Calculated properties

ωB97M-V//ωB97X-D3(BJ) gives the gas-phase dissociation SnH2(NMe2)⁻ → SnH(NMe2)⁻ + H (remark: not checked against measurements) an E_diss at 0 K of 2.78 eV. r²SCAN with HSE06 band edges gives the point defect Ti(Si) in disilicon dinitride oxide (Si2ON2) [Cmc21, orthorhombic] (remark: this method missed its lab check on levels) a zero-phonon line energy E_ZPL for capture of a hole by the defect with charge -1 of 4.66 eV, a Franck–Condon relaxation energy on hole trapping by the -1 charge state of 0.94 eV, a mean energy of the phonons coupled to hole capture by a centre of charge -1 of 102 meV, a Huang–Rhys factor S (lower bound, hole capture, q = -1) of 9.2, a classical hole capture barrier (q = -1) of 3.71 eV and an emission FWHM at 300 K for hole capture in charge state -1 of 0.74 eV. RPBE gives the (312) twin boundary in θ-CuAl2 (remark: not checked against measurements; the cut leaves faces that lie above the crystal's plain ones) a separation work of 1.88 J m-2. HSE gives the point defect Au(In) in zinc-blende indium phosphide [F-43m, cubic] (M_tot = 2 μ_B at q = 0, M_tot = 1 μ_B at q = -1) (remark: the spin is unsure; such barriers missed their lab check, and real ones can be far lower) a Marcus electron-capture barrier, q = 0 of 0.98 eV and a Marcus hole-capture barrier, q = -1 of 0.20 eV. rev-vdW-DF2 predicts that cyclo[CH2CH2CH2CHCHCH] adsorbed on Al-terminated Al3Ti(110) (remark: this method missed its lab check) has a formation energy referenced to gas-phase CH4 and H2 of 4.95 eV. r²SCAN-D4//ωB97X-D3(BJ) gives the gas-phase dissociative electron attachment e⁻ + SbMe2(iPr) → SbMe2⁻ + iPr (remark: not checked against measurements) a thermochemical threshold E_th(0 K) of 1.21 eV. RPBE//rev-vdW-DF2 gives triclinic WO3 [P-1] (remark: not checked against measurements; has imaginary modes) a harmonic formation free energy at 200 °C relative to solid W and gaseous O2 at 1 bar of -1.671 eV/atom, a harmonic formation free energy at 300 °C relative to solid W and gaseous O2 at 1 bar of -1.605 eV/atom and a harmonic formation free energy at 400 °C relative to solid W and gaseous O2 at 1 bar of -1.540 eV/atom. r²SCAN+rVV10 predicts that polar orthorhombic (Pca21) ZrO2 with Ta on 12.5% of the cation sites and N on 6.25% of the anion sites (stress-free, one quasi-random Zr28Ta4O60N4 cell) has a V per cation of 33.58 Å³ and a mean anion polar displacement (fluorite reference) of 0.286 Å. r²SCAN gives an O atom (bonded to 3 Ga at 1.85 to 1.93 Å) in amorphous InGaZnO4 of low density (5.53 g/cm³) (defect-free, quenched sample 3) (remark: such values missed their lab check; a learned potential made the glass) a nuclear quadrupole coupling constant C_Q of ¹⁷O of 5.99 MHz and an EFG tensor asymmetry of 0.31. scalar-relativistic PBE0 gives a two-atom system of uncharged Be and V in free space (lowest electronic state found, classical scattering, repulsive part of the potential, vs. center-of-mass energy) (remark: not checked against measurements) a transport cross section at 100 eV of 1.72 Å², a transport cross section at 300 eV of 0.896 Å², a transport cross section at 1000 eV of 0.362 Å² and a transport cross section at 3000 eV of 0.138 Å². r²SCAN+rVV10 gives ZrCp(NMe2)3 adsorbed on β-Si3N4(0001) with 6.0 OH and 6.0 NH per nm² (molecular adsorbate, areal density 0.67 nm⁻²) (remark: the surface is metastable, as it has a lower form; at best metastable, as a reacted form is lower in r2SCAN+rVV10) a minimum nonbonded C(ads)···H(surf) distance of 2.14 Å, a largest Zr-C bond length change upon adsorption of 0.100 Å, a largest Zr-N bond length change upon adsorption of -0.015 Å and a largest C-N bond length change upon adsorption of 0.013 Å. transition-state theory on ωB97M-V//r²SCAN+rVV10 predicts that the reaction Si-H* + aniline → Si-NHPh* + H2 on dimerized Si(100)-(2×1) slab bearing one NH2 per dimer along one side of the row and one H per dimer along the other (10 Pa gas pressure, 1.18 nm² cell) (remark: r2SCAN+rVV10 missed its lab check on sticking probabilities; with estimated vibrations) has a log10 of the first-order rate constant for reaction of the adsorbed species, in s⁻¹, at 250 °C of -7.5. rev-vdW-DF2//r²SCAN+rVV10 gives adsorbed H2O on clean MgO(100) (molecular adsorbate, areal density 0.71 nm⁻²) an adsorption energy, negative when adsorption is favourable of -0.53 eV. r²SCAN+rVV10 gives initially bare Cu(100), after adsorbing 7.9 N per nm² (1.01 nm² cell) (remark: this method missed its lab check on level shifts) a work function of 4.75 eV and a Δφ vs. the unmodified surface of 0.15 eV. optB88-vdW//rev-vdW-DF2 gives the reaction Si3H8* + Cl* → SiH3SiH2SiH2* + HCl* on Si-terminated hexagonal MoSi2(10-11) (remark: the same calculation in rev-vdW-DF2 missed its lab check; a lower path, on which other bonds change too, may exist) an activation energy relative to the separately adsorbed reactants of 1.83 eV. r²SCAN predicts that an In atom (bonded to 5 O; 3.50 Å from the defect) at an O vacancy (charge 0; the missing O was bonded to 4 Ga; nearest metals Ga at 1.3 Å, Ga at 1.6 Å, Ga at 2.3 Å, Ga at 2.3 Å and Ga at 3.4 Å) in indium gallium oxide (amorphous, 1 In per 5 Ga) (remark: not checked against measurements; a learned potential made the glass; with the core hole its sign may differ) has an In 1s binding energy shift in the initial-state approximation, relative to the In mean in the pristine film of -0.27 eV and an In 1s BE shift (initial state only, same atom, defective minus pristine) of 0.00 eV. ωB97M-V//ωB97X-D3(BJ) gives gaseous WBr4 (name: tungsten tetrabromide) a proportion of W 5d character in the vertically ionised molecular orbital of 61 %, a proportion of Br 4p character in the vertically ionised molecular orbital of 37 % and a r_rms (ionized orbital, vertical ionization) of 1.9 Å. DFT-LDA gives wurtzite ZnO with Li on 8.33% of the cation sites and Al on 8.33% of the cation sites (stress-free, one quasi-random Zn40Li4Al4O48 cell) (remark: not checked against measurements) a longitudinal wave velocity along the c axis at constant electric displacement of 6.40 km/s. r²SCAN-D4//rev-vdW-DF2 gives solid Rh(C5H7O3)3 (C5H7O3 has SMILES COC(=O)C=C(C)[O-]) (hypothetical molecular crystal, P-1, primitive cell containing 2 f.u., structure prototype: the Al analog) (remark: the same calculation in rev-vdW-DF2 missed its lab check on differences between like compounds) a vibrationless sublimation energy Δ_subE at 0 K of 132.2 kJ mol⁻¹, a molar enthalpy of sublimation at T = 298 K, taken as the electronic sublimation energy minus 2RT of 127.2 kJ mol⁻¹ and a D4 term of the sublimation energy excluding zero-point and thermal effects of 81.8 kJ mol⁻¹. transition-state theory on optB88-vdW//r²SCAN+rVV10 predicts that the reaction Ru(EtCp)* + H2 → RuH(EtCp)* + H* (with that H on an atom that held the fragment) on a-Ta2O5 (4.7 OH/nm²) after the reaction O-H* + Ru(EtCp)2 → O-Ru(EtCp)* + EtCpH (10 Pa gas pressure, 1.27 nm² cell) (remark: not checked against measurements; one patch of a glass that a learned potential made; the adsorbed molecule has a nearly broken bond; the slab has a lower form) has a k_B T² d ln k/dT for the reaction from the adsorbed state at 250 °C of 1.20 eV, a log10 of the first-order rate constant for reaction of the adsorbed species, in s⁻¹, at 250 °C of 1.4 and a log10 of the site-normalized forward reaction rate in s⁻¹ at 250 °C, treating the reaction as irreversible of -6.0. ωB97M(2)//PBE0-D3(BJ) predicts that the gas-phase reaction MoOF3 + H2 → Mo(O)HF2 + HF (remark: not checked against measurements) has a Δ‡H (one step, 298 K, from separated reactants) of 93.1 kJ mol⁻¹. optB88-vdW//rev-vdW-DF2 predicts that the reaction RhCl(CO)* → RhCl* + CO* on Si-terminated MnP-type RhSi(011) (axes b < a < c) (remark: the same calculation in rev-vdW-DF2 missed its lab check; the barrier may be far too high, as the path may not begin at the reactant's lowest pose) has an intrinsic activation energy of the surface step, from the adsorbed reactant of 0.94 eV. HSE06 on r²SCAN geometries predicts that an O atom (bonded to 1 In, 1 Ga and 1 Zn at 1.85 to 2.08 Å) in non-crystalline In–Ga–Zn oxide with [In]:[Ga]:[Zn] = 4:2:3 (undefected host, quenched structure no. 2) (remark: such values missed their lab check; a learned potential made the glass) has a nuclear quadrupole coupling constant C_Q of ¹⁷O of 4.22 MHz. r²SCAN on r²SCAN+rVV10 geometries predicts that intact adsorbed HNMe2 on α-quartz SiO2(0001) with 9.7 geminal silanols per nm² (coverage 0.70 per nm²) has an adsorbate-induced vacuum level shift relative to the adsorbate-free surface of -0.93 eV.